First-principles data

Compound	Symmetry	Theory	Maximum spin moment within an atomic sphere [μB]
Nb₃I₇Br	Cm	r2SCAN+rVV10	0.22